| Crystal | Symmetry | Theory | Result |
|---|---|---|---|
| rhombohedral ScHf₄C₃N₂ | #166 | r²SCAN | mean net atomic charge of Sc from Bader analysis 1.86 e; mean net atomic charge of Hf from Bader analysis 2.09 e; mean net atomic charge of C from Bader analysis -2.13 e; mean net atomic charge of N from Bader analysis -1.91 e |
| Pd4Pt15Ag | P4/mmm | r²SCAN | mean net atomic charge of Pd from Bader analysis 0.19 e; mean net atomic charge of Pt from Bader analysis -0.07 e; mean net atomic charge of Ag from Bader analysis 0.34 e |
| orthorhombic LaZn₂Al₄ | #65 | r²SCAN | mean net atomic charge of La from Bader analysis 1.41 e; mean net atomic charge of Zn from Bader analysis -1.23 e; mean net atomic charge of Al from Bader analysis 0.26 e |
| orthorhombic BaLa₂Cr₂TiO₉ | #65 | r²SCAN+U | mean net atomic charge of Ba from Bader analysis 1.56 e; mean net atomic charge of La from Bader analysis 2.17 e; mean net atomic charge of Cr from Bader analysis 1.87 e; mean net atomic charge of Ti from Bader analysis 2.36 e; mean net atomic charge of O from Bader analysis -1.33 e |
| tetragonal Cs₂SeI | #139 | r²SCAN+rVV10 | mean net atomic charge of Cs from Bader analysis 0.79 e; mean net atomic charge of Se from Bader analysis -0.78 e; mean net atomic charge of I from Bader analysis -0.80 e |
| orthorhombic Mg₂ZnGa₂ | #38 | r²SCAN | mean net atomic charge of Mg from Bader analysis 1.54 e; mean net atomic charge of Zn from Bader analysis -0.77 e; mean net atomic charge of Ga from Bader analysis -1.16 e |
| cubic Er₆Cu₁₆Al₇ | #225 | r²SCAN | mean net atomic charge of Er from Bader analysis 1.43 e; mean net atomic charge of Cu from Bader analysis -1.00 e; mean net atomic charge of Al from Bader analysis 1.09 e |
| BaSr3Ga | Pm-3m | r²SCAN | mean net atomic charge of Ba from Bader analysis 0.23 e; mean net atomic charge of Sr from Bader analysis 1.05 e; mean net atomic charge of Ga from Bader analysis -3.38 e |
| RhF3 | Cmc21 | r²SCAN | mean net atomic charge of Rh from Bader analysis 1.74 e; mean net atomic charge of F from Bader analysis -0.58 e |
| trigonal TlAlIrO₆ | #163 | r²SCAN | mean net atomic charge of Tl from Bader analysis 1.74 e; mean net atomic charge of Al from Bader analysis 2.59 e; mean net atomic charge of Ir from Bader analysis 2.29 e; mean net atomic charge of O from Bader analysis -1.10 e |
| orthorhombic VF₄ | #53 | r²SCAN+U+rVV10 | mean net atomic charge of V from Bader analysis 2.44 e; mean net atomic charge of F from Bader analysis -0.61 e |
| orthorhombic ordered Hf₁.₅Ti₁.₅In | #71 | r²SCAN | mean net atomic charge of Hf from Bader analysis 0.02 e; mean net atomic charge of Ti from Bader analysis 0.55 e; mean net atomic charge of In from Bader analysis -0.85 e |
| tetragonal LaRu₂Ga₂ | #139 | r²SCAN | mean net atomic charge of La from Bader analysis 1.56 e; mean net atomic charge of Ru from Bader analysis -0.89 e; mean net atomic charge of Ga from Bader analysis 0.11 e |
| orthorhombic CsTmCdTe₃ | #63 | r²SCAN+rVV10 | mean net atomic charge of Cs from Bader analysis 0.78 e; mean net atomic charge of Tm from Bader analysis 1.82 e; mean net atomic charge of Cd from Bader analysis 0.48 e; mean net atomic charge of Te from Bader analysis -1.03 e |
| triclinic C₁₅H₁₁NO₃S | #2 | r²SCAN+rVV10 | mean net atomic charge of C from Bader analysis 0.23 e; mean net atomic charge of H from Bader analysis 0.08 e; mean net atomic charge of O from Bader analysis -1.19 e; mean net atomic charge of N from Bader analysis -1.29 e; mean net atomic charge of S from Bader analysis 0.51 e |
| La8Ag2Zn | C2/m | r²SCAN | mean net atomic charge of La from Bader analysis 0.65 e; mean net atomic charge of Ag from Bader analysis -1.77 e; mean net atomic charge of Zn from Bader analysis -1.67 e |
| Th(SO4)(TeO3) | P21/c | r²SCAN | mean net atomic charge of Th from Bader analysis 2.96 e; mean net atomic charge of Te from Bader analysis 2.41 e; mean net atomic charge of S from Bader analysis 4.11 e; mean net atomic charge of O from Bader analysis -1.35 e |
| monoclinic C₆H₅O₃PSn | #9 | r²SCAN+rVV10 | mean net atomic charge of Sn from Bader analysis 1.49 e; mean net atomic charge of H from Bader analysis 0.06 e; mean net atomic charge of C from Bader analysis -0.15 e; mean net atomic charge of P from Bader analysis 3.69 e; mean net atomic charge of O from Bader analysis -1.52 e |
| monoclinic Ba₂GaSi | #11 | r²SCAN | mean net atomic charge of Ba from Bader analysis 1.13 e; mean net atomic charge of Ga from Bader analysis -0.87 e; mean net atomic charge of Si from Bader analysis -1.39 e |
| vuagnatite (CaAlSiO₄(OH)) | - | r²SCAN | mean net atomic charge of Ca from Bader analysis 1.62 e; mean net atomic charge of Al from Bader analysis 2.60 e; mean net atomic charge of H from Bader analysis 0.66 e; mean net atomic charge of Si from Bader analysis 3.30 e; mean net atomic charge of O from Bader analysis -1.64 e |
| cubic Sr₆BiO₈ | #225 | r²SCAN | mean net atomic charge of Sr from Bader analysis 1.56 e; mean net atomic charge of Bi from Bader analysis 2.02 e; mean net atomic charge of O from Bader analysis -1.42 e |
| 4BS (Pb₅O₄(SO₄)) | - | r²SCAN | mean net atomic charge of Pb from Bader analysis 1.32 e; mean net atomic charge of S from Bader analysis 4.03 e; mean net atomic charge of O from Bader analysis -1.33 e |
| monoclinic GeI₂O₆F₂ | #4 | r²SCAN+rVV10 | mean net atomic charge of Ge from Bader analysis 2.69 e; mean net atomic charge of I from Bader analysis 2.80 e; mean net atomic charge of O from Bader analysis -1.13 e; mean net atomic charge of F from Bader analysis -0.75 e |
| monoclinic AuAsSe | #8 | r²SCAN+rVV10 | mean net atomic charge of Au from Bader analysis -0.09 e; mean net atomic charge of As from Bader analysis 0.34 e; mean net atomic charge of Se from Bader analysis -0.25 e |